DFT results

Compound & Space group & Method & Result \\
\hline
Al1 Au1 Se4 Ti1 & I$\bar{4}$ & DFT-HSE06 & calculated minimum direct band gap 2.078 eV; median photon energy of the optical transitions 4.464 eV \\
Mg2 N3 Ta1 & C2/c & DD-RSH-CAM & calculated minimum direct band gap 3.887 eV \\